First-principles data

formula, symmetry, method, calculated least direct gap [eV], density [g/cm³], energy above competing phases [meV/atom]
rhombohedral SnCdTeO6, "R3, No. 146", hybrid DFT (HSE06), 3.43, 6.00, 93